Calculated properties

GeHf2O6 (C222, No. 21), under biaxial strain of +2% in the (100) plane | PW91 | mean electron effective mass: 0.68 electron masses